Simulation summary

| formula | space group | case | theory | WF [eV] |
|---|---|---|---|---|
| tungsten germanide (WGe₂) | I4/mmm, No. 139 | (1 0 1) surface plane, film 9.2 angstroms in thickness | PBEsol | 4.8 |
| strontium copper chromium arsenide (SrCuCrAs₂) | I4̄m2, No. 119 | (1 0 0) surface plane, film 4.0 angstroms in thickness | r2SCAN | 4.3 |
| MgScIr₂Ga₂ intermetallic | P3̄m1, No. 164 | (112̄0) surface plane, film 8.7 angstroms in thickness | r2SCAN | 4.4 |
| titanium cobalt selenide (TiCo₂Se₃) | P2₁/m, No. 11 | isolated sheet, number of layers: 1 | r2SCAN | 5.0 |